Calculated properties

RPBE//rev-vdW-DF2 run on splitting of chemisorbed CH3NH into adsorbed CH3N and a hydrogen adatom on Al-terminated Al3Ta(110) (remark: not checked against measurements) finished: reaction energy at infinite separation of the adsorbed species = 0.59 eV
RPBE//r²SCAN+rVV10 run on Cl-covered Si(001)-2×1, strained by +3.0% in its plane, reaction C (second layer) + Si (top layer) → C (top layer) + Si (second layer) (direct exchange between the top two layers; the two bonded atoms swap places directly, with no adatom or vacancy to help), 2.51 nm² cell (remark: not checked against measurements) finished: energy of the products relative to the reactants = 1.07 eV
PBEsol run on zirconium disilicide (ZrSi2) (Cmcm, orthorhombic), random vacancies on the Zr sublattice, defect-to-lattice-site ratio 11.8:100, corresponding to 35% of the zirconium positions (remark: many defects may have changed form on relaxing; a cell changed shape, which a film might not allow) finished: minimum Zr–Zr nearest-neighbor distance = 3.18 angstrom, shortest Zr–Si distance = 2.57 angstrom, minimum Si–Si nearest-neighbor distance = 2.31 angstrom
r²SCAN with half a core hole run on amorphous InGaZnO4, O atom (of those within 4 Å) whose 1s level changes most at an O vacancy (charge +2) (remark: such values missed their lab check; a learned potential made the glass; some sites include a lasting rearrangement of the glass) finished: average O K-edge NEXAFS onset energy (3 sites each bonded to 1 In and 2 Zn, 0.25 Mb cross-section criterion, 1 eV broadening, aligned using the experimental ZnO peak) = 531.42 eV, E_centroid (O K-edge XAS, 528–548 eV, 1 eV broadening, calibrated to expt. ZnO peak, avg. of 64 sites) = 538.68 eV, lowest of 64 site-resolved oxygen K-edge absorption centroids (taken from 528 to 548 eV, spectra broadened by 1 eV and calibrated to the experimental ZnO peak) = 538.09 eV, O K-edge absorption centroid (528–548 eV, 1 eV broadening, calibrated to the measured ZnO peak, maximum over 64 sites) = 539.49 eV, 1σ spread of the O K-edge absorption centroid over 64 sites = 0.31 eV, O K-edge XANES centroid over 528–548 eV, mean of the 3 sites coordinated to 2 Ga and 2 Zn, with 1 eV broadening and energies calibrated to the measured ZnO peak = 539.03 eV